{"compound": "HfS2 (P-3m1) with P on 2.08% of the S sites (6.2×10²⁰ cm⁻³)", "system": "bulk layered crystal, periodic array of neutral dopants, at the undoped r2SCAN+rVV10 lattice, no spin-orbit coupling", "method": "r2SCAN on r2SCAN+rVV10 geometries", "remark": "not checked against measurements; the valence band edge is ill-defined", "calculated minority-channel P p gap-level centroid, E − E_VBM [eV]": 0.50, "calculated lower edge of the minority-spin P p in-gap level relative to the valence band maximum [eV]": 0.43, "calculated upper edge of the minority-spin phosphorus p level in the band gap above the valence-band maximum [eV]": 0.56, "fractional occupation of the minority-spin P p level within the gap [%]": 0.0, "localisation on P of the minority-spin P p defect level in the gap [%]": 33}